Calculated properties

| crystal | system | method | remark | result |
|---|---|---|---|---|
| H₂SO₄-mediated In–As bond scission in the InAs model cluster In(OH)₂(H₂O)-AsH₂ in water | 3 further explicit waters, etchant at 1 mol/L, its parts already together, a path on which the metal first binds the new group | LC-ωPBE-D3(BJ)/SMD//B3LYP-D4 | this method missed its lab check; the metal has fewer neighbors than in many solids, so may react far more easily than its film; the metal may hold too few waters; ωB97M-V's barriers on metals are below measured ones | largest free energy barrier at 25 °C measured from the reactants or any preceding minimum 76.6 kJ mol⁻¹; common logarithm of the transition-state theory (TST) rate per bond per second with 1 molar pre-associated etchant at 25 °C -0.6 |
| aqueous cleavage of the Si-N bond of Si(OPO(OH)2)(OH)2-NHSiH3 (a cluster model of nitride in phosphoric acid) by OH⁻ | 3 further explicit waters, etchant at 1 mol/L, associative path | r2SCAN-D4/SMD//B3LYP-D4 | this method missed its lab check; ωB97M-V's Si-N barriers are far below those from measured etch rates | largest free energy barrier at 25 °C measured from the reactants or any preceding minimum 58.6 kJ mol⁻¹; log10 of the Eyring rate constant per bond (s⁻¹) at 25 °C and 1 M etchant 2.5 |
| aqueous oxidation of the Si-Si bond of Si(OSiH3)(SiH3)(OH)-SiH3 (a cluster model of silicon with oxygen) by peracetic acid | 3 further explicit waters, etchant at 1 mol/L, multistep oxidation | PBE0-D3(BJ)/SMD//B3LYP-D4 | this method missed its lab check | largest free energy barrier at 25 °C measured from the reactants or any preceding minimum 72.5 kJ mol⁻¹; log10 of the Eyring rate constant per bond (s⁻¹) at 25 °C and 1 M etchant 0.1 |
| aqueous Si-N bond-breaking etch reaction between two HF molecules and the Si(NH₂)₂(OH)-NHSiH₃ cluster model of SiN_x | 3 further explicit waters, etchant at 1 mol/L, its parts already together, an alternative to the lowest path found, associative path | ωB97M-V/C-PCM//B3LYP-D4 | this method missed its lab check; ωB97M-V's Si-N barriers are far below those from measured etch rates | largest free energy barrier at 25 °C measured from the reactants or any preceding minimum 56.6 kJ mol⁻¹ |
| Si–O bond-breaking reaction of the SiO₂ model cluster Si(OH)F₂-OSiH₃ with HF and H₃PO₄ in water | 3 further explicit waters, etchant at 1 mol/L, its parts already together, associative path | PBE0-D3(BJ)/SMD//B3LYP-D4 | this method missed its lab check | largest free energy barrier at 25 °C measured from the reactants or any preceding minimum 43.7 kJ mol⁻¹; common logarithm of the transition-state theory (TST) rate per bond per second with 1 molar pre-associated etchant at 25 °C 5.1 |
| aqueous cleavage of the Al-O bond of [Al(OH)3-OSi(OH)3]⁻ (a cluster model of a silicate of Al) by H2O2 (keeping its O-O bond) | 3 further explicit waters, etchant at 1 mol/L, an alternative to the lowest path found, a path on which the metal first binds the new group | ωB97M-V/C-PCM//B3LYP-D4 | this method missed its lab check; the metal has fewer neighbors than in many solids, so may react far more easily than its film; the metal may hold too few waters; ωB97M-V's barriers on metals are below measured ones; forms with a further bridge, which can be much lower, were left out | largest free energy barrier at 25 °C measured from the reactants or any preceding minimum 98.1 kJ mol⁻¹ |
| aqueous cleavage of the Hf-O bond of Hf(OH)3-OZr(OH)3 (a cluster model of doped or mixed HfO2) by OH⁻ | 3 further explicit waters, etchant at 1 mol/L, hydrolysis | LC-ωPBE-D3(BJ)/SMD//B3LYP-D4 | this method missed its lab check; the metal has fewer neighbors than in many solids, so may react far more easily than its film; the metal may hold too few waters; ωB97M-V's barriers on metals are below measured ones; forms with a further bridge, which can be much lower, were left out | largest free energy barrier at 25 °C measured from the reactants or any preceding minimum 52.5 kJ mol⁻¹; log10 of the Eyring rate constant per bond (s⁻¹) at 25 °C and 1 M etchant 3.6 |
| the aqueous cleavage of the Si-N bond of SiF3-NH2 (a cluster model of silicon nitride) by HF with H3O⁺ | 3 further explicit waters, etchant at 1 mol/L, its parts already together, a second alternative to the lowest path found, associative path | PBE0-D3(BJ)/SMD//B3LYP-D4 | this method missed its lab check; rough, as a constrained structure stands in for a saddle; ωB97M-V's Si-N barriers are far below those from measured etch rates | largest free energy barrier at 25 °C measured from the reactants or any preceding minimum 75.6 kJ mol⁻¹ |
| wet-etch step in which aqueous H₃O⁺ hydrolyzes the Si-C bond of a Si(OH)₃-CH₂SiH₃ cluster representing SiC or SiCO | 2 further explicit waters, etchant at 1 mol/L, dissociative path | LC-ωPBE-D3(BJ)/SMD//B3LYP-D4 | this method missed its lab check; probably too high, as the hydronium must stay beside the bond | largest free energy barrier at 25 °C measured from the reactants or any preceding minimum 150.8 kJ mol⁻¹; log10 of the Eyring rate constant per bond (s⁻¹) at 25 °C and 1 M etchant -13.6 |
| aqueous oxidation of the Si-Si bond of SiH-Si under the dimer of a nine-atom cage cut from Si(100) and capped with H (a cluster model of silicon) by peracetic acid | 3 further explicit waters, etchant at 1 mol/L, one-step oxidation | LC-ωPBE-D3(BJ)/SMD//B3LYP-D4 | this method missed its lab check | largest free energy barrier at 25 °C measured from the reactants or any preceding minimum 131.5 kJ mol⁻¹; log10 of the Eyring rate constant per bond (s⁻¹) at 25 °C and 1 M etchant -10.3 |
| Si(OSiH₃)₂(NH₂)-NHSiH₃ + HF₂⁻ reaction in water (Si–N cleavage, silicon oxynitride cluster model) | 3 further explicit waters, etchant at 1 mol/L, associative path | ωB97M-V/C-PCM//B3LYP-D4 | this method missed its lab check; probably overstates the barrier, as another protonated group would leave first; ωB97M-V's Si-N barriers are far below those from measured etch rates | largest free energy barrier at 25 °C measured from the reactants or any preceding minimum 56.2 kJ mol⁻¹; log10 of the Eyring rate constant per bond (s⁻¹) at 25 °C and 1 M etchant 2.9 |
| oxidation of the Si–Si bond in the silicon cluster model SiH₂(OH)-SiH₂F by HO₂⁻ in aqueous solution | 3 further explicit waters, etchant at 1 mol/L, multistep oxidation | r2SCAN-D4/SMD//B3LYP-D4 | this method missed its lab check | largest free energy barrier at 25 °C measured from the reactants or any preceding minimum 9.4 kJ mol⁻¹; log10 of the Eyring rate constant per bond (s⁻¹) at 25 °C and 1 M etchant 11.1 |
| wet-chemical oxidation of the Ge–Ge bond in the germanium model GeH(GeH₃)F-GeH₃ with aqueous H₂O₂ as the oxidant | 3 further explicit waters, etchant at 1 mol/L, an alternative to the lowest path found, one-step oxidation | ωB97M-V/SMD//B3LYP-D4 | this method missed its lab check; ωB97M-V's barriers for Ge and SiGe are far above those from measured etch rates | largest free energy barrier at 25 °C measured from the reactants or any preceding minimum 138.5 kJ mol⁻¹ |
| the aqueous cleavage of the Ga-As bond of Ga(OH)2(H2O)-AsH2 (a cluster model of GaAs) by HF2⁻ | 3 further explicit waters, etchant at 1 mol/L, a path on which the metal first binds the new group | LC-ωPBE-D3(BJ)/SMD//B3LYP-D4 | this method missed its lab check; the metal has fewer neighbors than in many solids, so may react far more easily than its film; the metal may hold too few waters; ωB97M-V's barriers on metals are below measured ones | Gibbs energy of activation at 25 °C taken as the largest increase from the reactants or any preceding minimum on or off the reaction path 65.0 kJ mol⁻¹; log10 of the Eyring rate constant per bond (s⁻¹) at 25 °C and 1 M etchant 1.4 |
| aqueous cleavage of the Si-Si bond of Si(SiH3)(PH2)(OH)-SiH3 (a cluster model of silicon with phosphorus) by HF2⁻ | 3 further explicit waters, etchant at 1 mol/L, an alternative to the lowest path found, associative path | ωB97M-V/SMD//B3LYP-D4 | this method missed its lab check | largest free energy barrier at 25 °C measured from the reactants or any preceding minimum 72.9 kJ mol⁻¹ |
| aqueous-phase reaction of HF with the cyclic silicon nitride cluster Si(OH)₂NH(SiH₂NH) that breaks the Si–N bond of Si(OH)₂-NH | 3 further explicit waters, etchant at 1 mol/L, an alternative to the lowest path found, associative path | ωB97M-V/C-PCM//B3LYP-D4 | this method missed its lab check; ωB97M-V's Si-N barriers are far below those from measured etch rates | largest free energy barrier at 25 °C measured from the reactants or any preceding minimum 28.9 kJ mol⁻¹ |
| aqueous cleavage of the As-O bond of As(OH)2-OAs(OH)2 (a cluster model of the native oxide of a III-V compound of As) by HF2⁻ | 3 further explicit waters, etchant at 1 mol/L, direct path with no adduct | r2SCAN-D4/SMD//B3LYP-D4 | this method missed its lab check | largest free energy barrier at 25 °C measured from the reactants or any preceding minimum 54.1 kJ mol⁻¹; log10 of the Eyring rate constant per bond (s⁻¹) at 25 °C and 1 M etchant 3.3 |
| oxidation of the Si–H bond in the SiGe cluster model Si(GeH₃)₃–H by H₂O₂ in aqueous solution | 3 further explicit waters, etchant at 1 mol/L, an alternative to the lowest path found, one-step oxidation | ωB97M-V/C-PCM//B3LYP-D4 | this method missed its lab check; probably too high, as this functional overestimates saddles with a long O-O bond | largest free energy barrier at 25 °C measured from the reactants or any preceding minimum 184.9 kJ mol⁻¹ |
| aqueous cleavage of the Si-O bond of Si(OH)-O at a corner of the cube Si8O12, whose other corners bear H (a cluster model of SiO2) by water | 3 further explicit waters, in pure water, associative path | ωB97M-V/C-PCM//B3LYP-D4 | this method missed its lab check | largest free energy barrier at 25 °C measured from the reactants or any preceding minimum 103.4 kJ mol⁻¹; log10 of the reaction rate per bond in 1/s from the Eyring equation for pure water at 25 °C -5.3 |
| aqueous-phase reaction of HF with the cyclic silicon nitride cluster Si(NH₂)₂NH(SiH₂NH)₃ that breaks the Si–N bond of Si(NH₂)₂-NH | 3 further explicit waters, etchant at 1 mol/L, associative path | ωB97M-V/SMD//B3LYP-D4 | this method missed its lab check; probably overstates the barrier, as another protonated group would leave first; ωB97M-V's Si-N barriers are far below those from measured etch rates | largest free energy barrier at 25 °C measured from the reactants or any preceding minimum 62.3 kJ mol⁻¹; log10 of the Eyring rate constant per bond (s⁻¹) at 25 °C and 1 M etchant 1.9 |
| the aqueous cleavage of the Si-Si bond of Si(SiH3)(OH)F-SiH3 (a cluster model of silicon) by F⁻ | 3 further explicit waters, etchant at 1 mol/L, an alternative to the lowest path found, associative path | DLPNO-CCSD(T)/CBS//B3LYP-D4 plus ωB97M-V/SMD solvation | this method missed its lab check | largest free energy barrier at 25 °C measured from the reactants or any preceding minimum 48.8 kJ mol⁻¹ |
| H₃PO₄-assisted hydrolysis of the Si–N bond in the silicon nitride cluster model Si(NHSiH₃)₂F-NHSiH₃ in aqueous solution | 3 further explicit waters, etchant at 1 mol/L, associative path | LC-ωPBE-D3(BJ)/SMD//B3LYP-D4 | this method missed its lab check; ωB97M-V's Si-N barriers are far below those from measured etch rates | Gibbs energy of activation at 25 °C taken as the largest increase from the reactants or any preceding minimum on or off the reaction path 64.8 kJ mol⁻¹; log10 of the Eyring rate constant per bond (s⁻¹) at 25 °C and 1 M etchant 1.4 |
| aqueous reaction of water with the SiO₂ model cluster Si(OSiH₃)₃-OSiH₃ that breaks the Si–O bond | 3 further explicit waters, in pure water, associative path | LC-ωPBE-D3(BJ)/SMD//B3LYP-D4 | this method missed its lab check | largest free energy barrier at 25 °C measured from the reactants or any preceding minimum 86.8 kJ mol⁻¹; log10 of the reaction rate per bond in 1/s from the Eyring equation for pure water at 25 °C -2.4 |
| wet-etch step in which aqueous OH⁻ breaks the Si-O bond of the SiO₂ cluster model Si(OH)F₂-OSiH₃ | 3 further explicit waters, etchant at 1 mol/L, associative path | LC-ωPBE-D3(BJ)/SMD//B3LYP-D4 | this method missed its lab check | largest free energy barrier at 25 °C measured from the reactants or any preceding minimum 63.4 kJ mol⁻¹; log10 of the Eyring rate constant per bond (s⁻¹) at 25 °C and 1 M etchant 1.7 |